DFT results

| crystal | space group | functional | result |
|---|---|---|---|
| ordered InP0.2As0.4Sb0.4 | Imm2 | DFT-r2SCAN | maximum first-shell In–neighbour separation r_max 2.828 Å |
| magnesium silver gallium telluride (Mg2AgGaTe4) | I-42m | DFT-PBEsol | bulk elastic modulus 42 GPa |